First-principles data

| formula | symmetry | system | theory | remark | result |
|---|---|---|---|---|---|
| SnSb2Te4 | - | nanosheet | PBE | - | VBM depth below vacuum 4.16 eV |
| ordered In0.5Al0.5P | P-4m2 | - | PBE | - | elastic modulus C33 102.9 GPa; elastic modulus C44 49.31 GPa |
| NaFeSe2 | C2221 | - | PBEsol | - | ρ 4.121 g/cm3; average nearest-neighbor distance ⟨d_NN⟩ 2.457 Å; lattice constant a 8.814 Å; b-axis length 8.817 Å; lattice parameter c 9.822 Å; average distance from the Se site to its 2 nearest neighbors 2.315 Å |
| MnVSb2 | P-3m1 | - | PBEsol | - | net magnetic moment μ 1.12 μB/atom |
| HfWN | Cmmm | - | MACE-MPA-0 (machine-learned potential) | - | ΔE_f -0.74 eV per atom |
| LiInAuSn | F-43m | - | r2SCAN+rVV10 | doubtful: it includes the strain energy of another functional's geometry | ΔE_f -0.20 eV per atom |
| Hf3N2O3 | Cmcm | at 6 GPa | PBE | - | cell volume per atom 13.8 A^3/atom |
| Ca3Zn4As4 | Immm | - | revPBE | - | density of states within about 0.4 eV of the Fermi energy 0.169 states/eV per atom |